When HgSbAsO₆ in P312 is calculated with WC (remark: doubtful: it includes the strain energy of another functional's geometry), the ΔHf is -1.11 eV per atom.
We ran rSCAN on a sheet of GeBiSbSe₄ in R3m (1 layer) (remark: doubtful: it includes the strain energy of another functional's geometry) and found that its ΔHf is -0.26 eV per atom.
We ran PBE+D3(BJ) on ordered MoSSe₀.₂₅Te₀.₇₅ in P3m1 and found that its ΔHf is -0.63 eV per atom.
We ran DFT (LDA) on LiCuHf₂Se₅ in Cmcm (remark: doubtful: it includes the strain energy of another functional's geometry) and found that its ΔHf is -1.14 eV per atom.